Simulation summary

When Cs6AuI2Br3 (space group C2/m) is calculated with r2SCAN+rVV10, the calculated minimum direct band gap with spin-orbit coupling is 3.70 eV. We ran r2SCAN+rVV10 on Tl3IClF (space group P21/m) and found that its calculated minimum direct band gap with spin-orbit coupling is 2.73 eV. When LaHICl (space group #186) is calculated with r2SCAN+rVV10, the calculated minimum direct band gap with spin-orbit coupling is 3.52 eV. We ran r2SCAN on Hf2ON2 (space group #5) and found that its calculated minimum direct band gap with spin-orbit coupling is 2.75 eV. When SrReN3 (space group #15) is calculated with r2SCAN, the calculated minimum direct band gap with spin-orbit coupling is 2.33 eV. We ran r2SCAN+rVV10 on Ga2HfCl4F2 (space group #12) and found that its calculated minimum direct band gap with spin-orbit coupling is 3.72 eV. We ran r2SCAN+rVV10 on CsSn5Cl11 (space group C2/m) and found that its calculated minimum direct band gap with spin-orbit coupling is 3.05 eV. When KTlIn2Cl8 (space group I-4) is calculated with r2SCAN+rVV10, the calculated minimum direct band gap with spin-orbit coupling is 3.93 eV. We ran r2SCAN on Nb2TeO8 (space group #12) and found that its calculated minimum direct band gap with spin-orbit coupling is 2.95 eV. We ran r2SCAN on Hf2FePtBi2 (space group I-42d) and found that its calculated minimum direct band gap with spin-orbit coupling is 0.35 eV. When RbKTeO4 (space group #40) is calculated with r2SCAN, the calculated minimum direct band gap with spin-orbit coupling is 3.51 eV. We ran r2SCAN on KCu2TaS4 (space group #40) and found that its calculated minimum direct band gap with spin-orbit coupling is 2.24 eV. We ran r2SCAN+rVV10 on C5H8IN3 (space group #14) and found that its calculated minimum direct band gap with spin-orbit coupling is 1.94 eV. We ran r2SCAN+rVV10 on Ta3S8Br6 (space group #2) and found that its calculated minimum direct band gap with spin-orbit coupling is 0.29 eV. When ZnTeO4 (space group #60) is calculated with r2SCAN, the calculated minimum direct band gap with spin-orbit coupling is 1.28 eV. When HgAs2S4 (space group #12) is calculated with r2SCAN+rVV10, the calculated minimum direct band gap with spin-orbit coupling is 1.44 eV.